Computed values

compound, space group, theory, mean atomic volume [A^3/atom]
ZrNF, P21/c, hybrid DFT (HSE06), 12.6
TbMgNi, Cmcm, DFT (r2SCAN), 21.1